Calculated properties

With r²SCAN, we obtain for tetragonal Si₃CGe₂ (I4̄m2) (under uniaxial strain of -2.4% in the [110] direction) a mean strain normal to the load axis of 0.645 %.
Calculations on monoclinic AcLaTl₂Se₃S (Pm) with GGA-PBEsol yield an isotropic aggregate VP of 3.044 km s⁻¹, an aggregate shear-wave velocity VS of 1.684 km s⁻¹ and an elastic-constant Debye temperature TD of 177.4 K.